Calculated properties

BaCo2F6 (space group P-31m) by PBEsol+SOC -> maximum local spin moment 2.675 μB, maximum absolute local orbital moment 0.159 μB
Zn2SiO4 (space group R-3), Sb_Zn (site 2 of 2), 1 in 12 by r2SCAN+rVV10 (remark: doubtful: differences from other cells or methods may come from unequal k-meshes, smearings or other settings) -> maximum local spin moment 0.154 μB
MnTiO4 (space group P2/c), (001) slab, 9.7 Å film by r2SCAN+rVV10 (remark: not the ground state) -> maximum local spin moment 2.573 μB
HfCu3Cs2F12 (space group R-3m), Cu_i^×, 36-atom cell by r²SCAN (remark: not the ground state) -> maximum local spin moment 0.723 μB
ZnEuSbF (space group P4/nmm), (100) slab, 8.5 Å film by HSE -> maximum local spin moment 6.855 μB
Ni8Ir2Fe (space group C2/m), (001) slab, 10.9 Å film by HSE -> maximum local spin moment 3.468 μB
Li2CrO2F (space group P-3m1) by r²SCAN (remark: not the ground state) -> maximum local spin moment 2.581 μB
W2V2S7Se (space group P1) by HISS -> maximum local spin moment 1.238 μB
Ga2MnS3Te (space group P1) by r²SCAN -> maximum local spin moment 4.360 μB
AgBaF5 (space group P-1), v_F^× (site 3 of 5), 28-atom cell by GGA-PBEsol (remark: doubtful: a label or description may not fit the structure that was computed) -> maximum local spin moment 0.379 μB
MnHgF6 (space group C2/m) by rev-vdW-DF2 -> maximum local spin moment 2.700 μB
Bi3CuLa5 (space group P63/mcm), Co_Cu, 1 in 4 by r²SCAN -> maximum local spin moment 0.639 μB
VMo3Se8 (space group P-6m2), Va_Mo^× (site 1 of 2), 36-atom cell by HISS -> maximum local spin moment 1.333 μB
HfCrRuAl (space group F-43m), (110) surface, 19.8 Å film by GGA-PBEsol -> maximum local spin moment 3.106 μB
trirutile Ta2NiO6, (100) slab, 7.1 Å film by HLE16 -> maximum local spin moment 1.521 μB
double perovskite Sr2AlTaO6 (space group Fm-3m), Zn substituting for Ta, 1 in 4 by r²SCAN -> maximum local spin moment 0.254 μB
scheelite-type MoCaO4 (space group I41/a), H_O, 1 in 16 by HSE (remark: doubtful: two programs disagree under PBEsol) -> maximum local spin moment 0.475 μB
CuBa2P2O8 (space group C2/m), (001) slab, 6.6 Å film by r²SCAN (remark: not the ground state) -> maximum local spin moment 0.692 μB
rutile VO2 (space group P42/mnm) by HSE -> maximum local spin moment 1.019 μB
CeTeCl, (001) film, about 8 Å thick, with S for the outermost Te by HSE -> maximum local spin moment 0.993 μB
ordered Ga0.2Al0.8N (space group Cm), F_i^×, 50-atom cell by MS0 -> maximum local spin moment 0.133 μB
alpha-CoNaO2, (11-20) slab, 7.2 Å film by r²SCAN (remark: doubtful: the run may have ended in a false, metastable or unconverged electronic or spin state) -> maximum local spin moment 3.007 μB
NbVO4 (space group P2/c) by r2SCAN+rVV10 -> maximum local spin moment 1.609 μB
CrAlF6 (space group R-3) by HLE16 -> maximum local spin moment 3.112 μB